(110) tetragonal In1 Ir4 Y5 surface [P4/mmm], 9.4 Å film | N12 (remark: doubtful: it includes the strain energy of another functional's geometry) | surface formation energy: 1.4 J/m^2
In3Al2P2As3 [Imm2], (100) surface, 8.2 Å film | HISS | IP: 5.8 eV
(110) tetragonal Mo1 Ta5 W4 surface [P4/mmm], 9.1 Å film | DFT (r2SCAN) | calculated energy band gap: 0.0 eV
A15 V3Pd [Pm-3n], Ru substituting for Pd, 1 in 8 | mBEEF | mean density of states in a window of roughly ±0.4 eV centred on EF: 1.182 states/eV per atom
rhombohedral Pd1 Pt3 Se8 [R-3m], 2D form, 2 layers | r2SCAN+D3(BJ) | avg. NN distance rNN: 2.505 angstrom | thickness between the outermost atoms: 8.392 angstrom | avg. interlayer spacing: 5.738 angstrom
monoclinic Ca5 Li3 Pt3 Sr1 [Cm] | hybrid DFT (HSE06) | atomic volume: 29 Å3/atom
chalcopyrite ZnSiAs2 [I-42d], Ir substituting for Si, 1 in 8 | DFT-PBEsol (remark: doubtful) | energy of substitution: 1.6 eV
monoclinic Al2 As5 Ga1 In3 P1 [Cm] | PET-OMAD-S (machine-learned potential) | longitudinal acoustic velocity (polycrystalline average): 4.570 km s⁻¹ | polycrystalline shear wave velocity: 2.495 km s⁻¹ | Debye temperature from elastic constants: 283.6 K
monoclinic Hg3 S3 Se1 Te2 Zn3 [Cm] | hybrid DFT (HSE06) | E_f: -0.5 eV atom⁻¹
tetragonal Al3 Ni2 [I4/mmm] | DFT-PBEsol | mean density of states in a window of roughly ±0.4 eV centred on EF: 0.274 states/eV per atom
triclinic As6 N1 P1 Sn4 Zn4 [P1] | DFT-PBEsol | mean separation ⟨d⟩ between nitrogen and its 4 closest neighbors: 2.112 angstrom
Mg6BiSbN [F-43m] | LAK | mean density of states in a window of roughly ±0.4 eV centred on EF: 0.377 states/eV per atom | mixing enthalpy with respect to Fm-3m Mg6Bi2N and Fm-3m Mg6Sb2N: 4.823 meV/atom
orthorhombic Co1 Ge1 Mo1 [Pnma] | hybrid DFT (HSE06) (remark: doubtful: it includes the strain energy of another functional's geometry) | E_f: 0.1 eV atom⁻¹
tetragonal Al7 La2 Mg1 [P-4m2], Si-on-Al substitution (site 2 of 5), 1 in 28 | DFT-PBEsol | mean density of states in a window of roughly ±0.4 eV centred on EF: 0.475 states/eV per atom
Co2Al5 [P63/mmc], Ir substituting for Co (12-fold site), 1 in 8 | DFT (LDA) | mean density of states in a window of roughly ±0.4 eV centred on EF: 0.270 states/eV per atom
orthorhombic Ga1 Ti2 [Cmcm], Mo-on-Ti substitution (next to 4 Ga and 8 Ti), 1 in 24 | DFT-PBEsol | energy of substitution: 0.0 eV
GaAl3Sb4 [Cm] | hybrid DFT (HSE06) | calculated energy band gap: 1.1 eV
monoclinic Cd3 Se2 Te2 Zn1 [Pm], I-on-Se substitution (next to 3 Cd and 1 Zn), 1 in 8 | DFT (r2SCAN) | calculated largest spacing between adjacent energy levels near the Fermi level: 0.940 eV | calculated energy separation between the highest filled and lowest empty states: 0.000 eV
tetragonal Fe1 Ta4 Zn1 [P4/mcc] | DFT-PBEsol | mean density of states in a window of roughly ±0.4 eV centred on EF: 1.068 states/eV per atom | G_VRH: 80.28 GPa | Hill-averaged Young's modulus: 212.8 GPa | elastic stiffness constant C11: 306.5 GPa | elastic stiffness constant C12: 152.2 GPa | elastic stiffness constant C13: 150.8 GPa
orthorhombic Ge1 O4 Si1 [Cmmm], P-on-O substitution (next to 2 Ge and 1 Si), 1 in 32 | hybrid DFT (HSE06) | length of lattice vector a: 6.183 angstrom | lattice constant b: 6.172 angstrom | c: 2.781 angstrom | avg. dopant–NN distance (3 neighbors): 2.108 angstrom | ΔV_atom/V_atom: 4.159 %
Na3LiC2O6 [P-6m2] | DFT-PBEsol (remark: doubtful: the cell and its end members may not have kept one structure) | mixing enthalpy with respect to P63/mmc Na2CO3 and P63/mmc Li2CO3: 38.19 meV/atom
tetragonal Ni1 Rh3 Zn4 [P4/mmm], Ir-on-Rh substitution (8-fold site), 1 in 12 | HSE03 (remark: doubtful) | mean density of states in a window of roughly ±0.4 eV centred on EF: 0.347 states/eV per atom
tetragonal Co2 Cu2 Ni3 [I4mm], neutral Cu vacancy (next to 8 Cu and 4 Ni), 35-atom cell | DFT-PBEsol | mean density of states in a window of roughly ±0.4 eV centred on EF: 1.015 states/eV per atom | spin polarisation near the Fermi level: -59.23 % | total magnetic moment per cell: 25.21 μB | largest atomic spin magnetic moment: 1.712 μB
Ba2SrIn2As4 [C2/m], (010) surface, 4.3 Å film | hybrid DFT (HSE06) | calculated Eg (direct): 0.443 eV